Simulation summary

formula, space group, system, method, remark, ΔE_sub [eV]
AgHgSI, P212121, "Br substituting for I, 1 in 8", r2SCAN, -, -0.2
Rh2PtIn, I4/mmm, "Zn incorporated on the In sublattice, 1-in-8 replacement", r2SCAN, -, 0.3
Ti6Ga2C, P-62m, "Nb substituting for Ti (14-fold site), 1 in 18", r2SCAN, -, 0.3
Nb3Al5, P4/mmm, "Ga incorporated on the Al sublattice (next to 6 Al and 6 Nb), 1-in-20 replacement", r2SCAN, -, 0.2
LaYAl2, Fm-3m, "Pb incorporated on the Al sublattice, 1-in-16 replacement", HSE06, doubtful, 0.0
BaNb4O6, P4/mmm, "Pb incorporated on the Nb sublattice (5-fold site), 1-in-16 replacement", r2SCAN, -, 5.2
Sc6GeS5, C2/m, "P incorporated on the S sublattice (site 3 of 3), 1-in-20 replacement", r²SCAN+rVV10, -, 0.7
In3GaAl3P7, R3m, "Mg incorporated on the In sublattice (site 1 of 3), 1-in-9 replacement", r²SCAN+SOC, doubtful: it includes the strain energy of another functional's geometry, 0.2
HgTeSe2, -, "Sb substituting for Se in a sheet, 1 in 24", HSE06, -, 1.0
hexagonal magnesium diboride, -, "Re incorporated on the Mg sublattice, 1-in-24 replacement", rev-vdW-DF2, doubtful: it includes the strain energy of another functional's geometry, -0.5
zinc blende ZnS, F-43m, "Mg incorporated on the Zn sublattice, 1-in-16 replacement", PBEsol, -, -1.1
Ga7P3As4, Imm2, "Be incorporated on the Ga sublattice (site 4 of 7), 1-in-14 replacement", r²SCAN+rVV10, -, 0.9